Al1 Sb1 (F-43m, no. 216), tensile loading in the [110] direction, uniaxial stress state by DFT-r2SCAN → E_strain at tensile strain ε = 1% 0.8 meV/atom, E_strain at tensile strain ε = 2.5% 4.7 meV/atom, E_strain at tensile strain ε = 5% 18.1 meV/atom, E_strain at tensile strain ε = 7.5% 38.8 meV/atom, E_strain at tensile strain ε = 10% 65.7 meV/atom, E_strain at tensile strain ε = 12.5% 97.9 meV/atom
W (Pm-3n, no. 223), A15-type structure, fully relaxed shear deformation in the (001)[110] system by DFT-r2SCAN → E_strain at shear strain γ = 1.4% 1.1 meV/atom, E_strain at shear strain γ = 3.5% 6.6 meV/atom, E_strain at shear strain γ = 7% 26.3 meV/atom, E_strain at shear strain γ = 10.5% 58.7 meV/atom, E_strain at shear strain γ = 14% 103.3 meV/atom, E_strain at shear strain γ = 17.5% 159.5 meV/atom
Al1 N1 (P6_3mc, no. 186), ordered alloy formed by replacing 1 out of every 8 Al atoms with B, wurtzite phase, neutral Al7BN8 cell with P3m1 symmetry, sheared on the (10-10) plane in the [-12-10] direction, all other stresses relaxed to zero by DFT-r2SCAN (remark: the structure may change to another form before the highest stress) → E_strain at shear strain γ = 16.5% 91.7 meV/atom, E_strain at shear strain γ = 20% 126.0 meV/atom, E_strain at shear strain γ = 23.5% 162.2 meV/atom
Al1 Mo3 (Pm-3n, no. 223), Cr3Si structure, under uniaxial tensile stress along [111] by DFT-r2SCAN → E_strain at tensile strain ε = 1% 1.3 meV/atom, E_strain at tensile strain ε = 2.5% 8.2 meV/atom, E_strain at tensile strain ε = 5% 31.4 meV/atom, E_strain at tensile strain ε = 7.5% 67.7 meV/atom, E_strain at tensile strain ε = 10% 115.1 meV/atom, E_strain at tensile strain ε = 12.5% 171.6 meV/atom
As1 B1 (F-43m, no. 216), compressive loading in the [111] direction, uniaxial stress state by DFT-r2SCAN → energy increase ΔE over the unstrained state at 0.8% compressive strain 0.9 meV/atom, energy increase ΔE over the unstrained state at 2% compressive strain 6.0 meV/atom, energy increase ΔE over the unstrained state at 4% compressive strain 24.9 meV/atom, energy increase ΔE over the unstrained state at 6% compressive strain 57.8 meV/atom, energy increase ΔE over the unstrained state at 8% compressive strain 105.7 meV/atom, energy increase ΔE over the unstrained state at 10% compressive strain 169.6 meV/atom
Al3 Nb1 (I4/mmm, no. 139), D0₂₂, strain along the (100) normal only, in-plane cell frozen by DFT-r2SCAN (remark: past the first instability in r2SCAN) → E_strain at tensile strain ε = 18% 317.5 meV/atom, E_strain at tensile strain ε = 21% 408.5 meV/atom, E_strain at tensile strain ε = 24% 502.8 meV/atom, E_strain at tensile strain ε = 27% 597.1 meV/atom, E_strain at tensile strain ε = 30% 689.3 meV/atom
Al3 Ni2 (P-3m1, no. 164), D5₁₃ structure, (0001)[-12-10] shear, all other stress components relaxed by DFT-r2SCAN (remark: the indices depend on the axes' setting, which may be turned 180° about c from the usual one) → E_strain at shear strain γ = 1.4% 0.9 meV/atom, E_strain at shear strain γ = 3.5% 5.3 meV/atom, E_strain at shear strain γ = 7% 20.9 meV/atom, E_strain at shear strain γ = 10.5% 46.3 meV/atom, E_strain at shear strain γ = 14% 80.9 meV/atom, E_strain at shear strain γ = 17.5% 123.1 meV/atom
Cu3 Sn1 (Pmmn, no. 59), D0a, cell axes b < c < a, (001) plane sheared toward [010], stress-free in all other components by DFT-r2SCAN → E_strain at shear strain γ = 1.4% 0.5 meV/atom, E_strain at shear strain γ = 3.5% 3.0 meV/atom, E_strain at shear strain γ = 7% 11.6 meV/atom, E_strain at shear strain γ = 10.5% 25.0 meV/atom, E_strain at shear strain γ = 12.2% 33.0 meV/atom, E_strain at shear strain γ = 12.8% 35.8 meV/atom
In1 P1 (P6_3mc, no. 186), wurtzite phase, under uniaxial tensile stress in the [0001] direction by DFT-r2SCAN → E_strain at tensile strain ε = 1% 0.9 meV/atom, E_strain at tensile strain ε = 2.5% 5.9 meV/atom, E_strain at tensile strain ε = 5% 23.1 meV/atom, E_strain at tensile strain ε = 7.5% 50.4 meV/atom, E_strain at tensile strain ε = 10% 86.5 meV/atom, E_strain at tensile strain ε = 12.5% 129.4 meV/atom
LiF (Fm-3m), in tension along [110], other stresses relaxed by DFT-r2SCAN → E_strain at tensile strain ε = 1% 0.3 meV/atom, E_strain at tensile strain ε = 2.5% 2.0 meV/atom, E_strain at tensile strain ε = 5% 7.7 meV/atom, E_strain at tensile strain ε = 7.5% 16.5 meV/atom, E_strain at tensile strain ε = 10% 27.7 meV/atom, E_strain at tensile strain ε = 12.5% 40.7 meV/atom
Al3 Sc1 (Pm-3m, no. 221), L12, (110)[1-10] shear, remaining stress components relaxed to zero by DFT-r2SCAN → E_strain at shear strain γ = 19.2% 134.0 meV/atom, E_strain at shear strain γ = 21% 153.7 meV/atom
Al2 Cu1 (I4/mcm, no. 140), C16 structure, uniaxial tension along [110], all other stress components relaxed by DFT-r2SCAN (remark: the structure may change to another form before the highest stress; past the first instability in r2SCAN) → E_strain at tensile strain ε = 15% 112.9 meV/atom, E_strain at tensile strain ε = 17.5% 140.7 meV/atom, E_strain at tensile strain ε = 20% 168.2 meV/atom, E_strain at tensile strain ε = 22.5% 196.7 meV/atom, E_strain at tensile strain ε = 25% 226.2 meV/atom, E_strain at tensile strain ε = 26.2% 240.9 meV/atom
Pt2 Si1 (I4/mmm, no. 139), under (011)[100] shear, all other stress components relaxed by DFT-r2SCAN → E_strain at shear strain γ = 1.4% 1.0 meV/atom, E_strain at shear strain γ = 3.5% 6.5 meV/atom, E_strain at shear strain γ = 5.2% 14.5 meV/atom, E_strain at shear strain γ = 6.1% 19.7 meV/atom, E_strain at shear strain γ = 7% 25.8 meV/atom, E_strain at shear strain γ = 7.9% 32.7 meV/atom
Mo (Im-3m, no. 229), ordered alloy formed by replacing 1 out of every 16 Mo atoms with Ru, Mo15Ru (Pm-3m), neutral cell, [100] uniaxial tension with lateral and shear stresses relaxed by DFT-r2SCAN → E_strain at tensile strain ε = 12.5% 208.3 meV/atom, E_strain at tensile strain ε = 13.8% 239.4 meV/atom, E_strain at tensile strain ε = 15% 268.9 meV/atom
Ru (P6_3/mmc, no. 194), ordered alloy formed by replacing 1 out of every 16 Ru atoms with Pd, neutral Ru15Pd supercell, space group P-6m2, uniaxial tension along [0001], all other stress components relaxed by DFT-r2SCAN (remark: run without spin, though a magnetic state lies lower at the highest stress) → E_strain at tensile strain ε = 12.5% 255.0 meV/atom, E_strain at tensile strain ε = 15% 326.4 meV/atom, E_strain at tensile strain ε = 17.5% 396.4 meV/atom
Be1 Cu1 (Pm-3m, no. 221), under (112)[-1-11] shear, all other stress components relaxed by DFT-r2SCAN → E_strain at shear strain γ = 1.4% 0.3 meV/atom, E_strain at shear strain γ = 3.5% 1.7 meV/atom, E_strain at shear strain γ = 7% 6.1 meV/atom, E_strain at shear strain γ = 10.5% 11.8 meV/atom, E_strain at shear strain γ = 12.2% 15.1 meV/atom, E_strain at shear strain γ = 14% 18.5 meV/atom
Ge3N4 (P63/m), β-Si3N4-type structure, in tension along [10-10], other stresses relaxed by DFT-r2SCAN → E_strain at tensile strain ε = 1% 0.7 meV/atom, E_strain at tensile strain ε = 2.5% 5.2 meV/atom, E_strain at tensile strain ε = 5% 21.9 meV/atom, E_strain at tensile strain ε = 7.5% 49.5 meV/atom, E_strain at tensile strain ε = 10% 88.1 meV/atom, E_strain at tensile strain ε = 12.5% 136.7 meV/atom
Mo3 Si1 (Pm-3n, no. 223), Cr3Si structure, sheared on the (011) plane in the [100] direction, all other stresses zero by DFT-r2SCAN → E_strain at shear strain γ = 21% 222.2 meV/atom, E_strain at shear strain γ = 24.5% 292.0 meV/atom
Re (P6_3/mmc, no. 194), tensile loading in the [2-1-10] direction, uniaxial stress state by DFT-r2SCAN (remark: in r2SCAN the structure is unstable, or nearly so, even before it's strained; the structure may change to another form before the highest stress) → E_strain at tensile strain ε = 8.1% 87.3 meV/atom, E_strain at tensile strain ε = 8.8% 96.8 meV/atom, E_strain at tensile strain ε = 10% 116.2 meV/atom, E_strain at tensile strain ε = 12.5% 157.5 meV/atom, E_strain at tensile strain ε = 14.2% 186.6 meV/atom, E_strain at tensile strain ε = 15% 200.7 meV/atom
S1 Zn1 (F-43m, no. 216), tensile loading in the [100] direction, uniaxial stress state by DFT-r2SCAN (remark: past the first instability in r2SCAN) → E_strain at tensile strain ε = 32.5% 449.7 meV/atom, E_strain at tensile strain ε = 35% 519.4 meV/atom, E_strain at tensile strain ε = 37.5% 592.7 meV/atom, E_strain at tensile strain ε = 40% 668.9 meV/atom, E_strain at tensile strain ε = 42.5% 747.5 meV/atom, E_strain at tensile strain ε = 45% 828.1 meV/atom
N1 Ti1 (Fm-3m, no. 225), ordered alloy formed by replacing 1 out of every 8 Ti atoms with Zr, neutral Ti7ZrN8 cell of symmetry Fm-3m, in tension along [100], other stresses relaxed by DFT-r2SCAN → E_strain at tensile strain ε = 15% 209.6 meV/atom, E_strain at tensile strain ε = 17.5% 257.0 meV/atom, E_strain at tensile strain ε = 20% 302.9 meV/atom
Al1 Co1 (Pm-3m, no. 221), under uniaxial strain perpendicular to (110), in-plane lattice parameters fixed by DFT-r2SCAN (remark: run without spin, though a magnetic state lies lower at the highest stress; past the first instability in r2SCAN) → E_strain at tensile strain ε = 15% 224.9 meV/atom, E_strain at tensile strain ε = 18% 302.0 meV/atom, E_strain at tensile strain ε = 21% 382.9 meV/atom, E_strain at tensile strain ε = 24% 465.4 meV/atom, E_strain at tensile strain ε = 27% 548.1 meV/atom, E_strain at tensile strain ε = 30% 629.6 meV/atom
Al3 V1 (I4/mmm, no. 139), D0₂₂, uniaxial tension along [001], other stresses relaxed by DFT-r2SCAN (remark: run without spin, though a magnetic state lies lower at the highest stress; past the first instability in r2SCAN) → E_strain at tensile strain ε = 32.5% 699.3 meV/atom
Co (P63/mmc), in shear on (11-22) along [-1-123], other stresses relaxed by DFT-PBEsol → E_strain at shear strain γ = 1.4% 0.9 meV/atom, E_strain at shear strain γ = 3.5% 5.5 meV/atom, E_strain at shear strain γ = 7% 21.3 meV/atom, E_strain at shear strain γ = 10.5% 45.3 meV/atom, E_strain at shear strain γ = 12.2% 59.5 meV/atom, E_strain at shear strain γ = 14% 74.3 meV/atom
Hf1 Si2 (Cmcm, no. 63), C49 (axes c < a < b), (010)-plane shear along [001], relaxed shear with all other stresses zero by DFT-r2SCAN → E_strain at shear strain γ = 19.2% 186.8 meV/atom, E_strain at shear strain γ = 21% 213.4 meV/atom
C1 Zr1 (Fm-3m, no. 225), tensile loading in the [100] direction, uniaxial stress state by DFT-r2SCAN (remark: past the first instability in r2SCAN) → E_strain at tensile strain ε = 25% 467.8 meV/atom, E_strain at tensile strain ε = 27.5% 525.2 meV/atom
Be1 Te1 (F-43m, no. 216), tensile loading in the [111] direction, uniaxial stress state by DFT-r2SCAN → E_strain at tensile strain ε = 15% 137.8 meV/atom
Mo5 Si3 (I4/mcm, no. 140), W5Si3 structure, sheared on the (010) plane in the [001] direction, all other stresses zero by DFT-r2SCAN → E_strain at shear strain γ = 21% 188.9 meV/atom, E_strain at shear strain γ = 24.5% 240.9 meV/atom, E_strain at shear strain γ = 28% 293.4 meV/atom, E_strain at shear strain γ = 31.5% 343.1 meV/atom
Al1 C1 Ti2 (P6_3/mmc, no. 194), MAX phase, (10-10)[-12-10] shear, other stresses relaxed by DFT-r2SCAN → E_strain at shear strain γ = 21% 219.2 meV/atom, E_strain at shear strain γ = 22.8% 250.0 meV/atom, E_strain at shear strain γ = 24.5% 280.1 meV/atom
Cu (Fm-3m, no. 225), ordered alloy formed by replacing 1 out of every 16 Cu atoms with Se, Cu15Se (neutral, Im-3m), loaded in tension along [110] with the transverse and shear stresses relaxed by DFT-r2SCAN → E_strain at tensile strain ε = 1% 0.5 meV/atom, E_strain at tensile strain ε = 2.5% 2.5 meV/atom, E_strain at tensile strain ε = 5% 8.3 meV/atom, E_strain at tensile strain ε = 6.2% 11.8 meV/atom, E_strain at tensile strain ε = 7.5% 15.5 meV/atom, E_strain at tensile strain ε = 8.2% 17.5 meV/atom
Si (P63/mmc), hexagonal-diamond structure, in tension along [10-10], other stresses relaxed by DFT-r2SCAN → E_strain at tensile strain ε = 15% 211.9 meV/atom, E_strain at tensile strain ε = 17.5% 273.5 meV/atom, E_strain at tensile strain ε = 20% 336.7 meV/atom, E_strain at tensile strain ε = 22.5% 399.7 meV/atom, E_strain at tensile strain ε = 25% 461.8 meV/atom, E_strain at tensile strain ε = 27.5% 522.2 meV/atom
ZrN (Fm-3m), in shear on (111) along [1-10], other stresses relaxed by DFT-r2SCAN → E_strain at shear strain γ = 21% 258.2 meV/atom, E_strain at shear strain γ = 24.5% 331.5 meV/atom, E_strain at shear strain γ = 28% 404.2 meV/atom, E_strain at shear strain γ = 31.5% 471.5 meV/atom